First-principles data

compound	space group	case	functional	remark	result
BeCdSe2	Pna21	(100) surface, 16.8 Å film	PBEsol	-	surface energy 0.39 J/m2
BaCaMn2O5	P4/mmm	-	PBEsol	not the ground state	density of states within about 0.4 eV of the Fermi level 0.283 states/eV per atom; spin polarisation near the Fermi level 20.20 %; largest spin moment on one atom 3.203 μB